formula	functional	remark	log10 of the reverse rate coefficient in s⁻¹ per surface site at 300 °C, for unit coverages of the reacting species
reaction Ru(C2H4)Cp(CO)2* → RuCp(CO)2* + C2H4* on Ru(10-11)	harmonic transition-state theory on r2SCAN+rVV10//rev-vdW-DF2	the same calculation in rev-vdW-DF2 missed its lab check on barriers; DFT didn't follow the whole path	7.0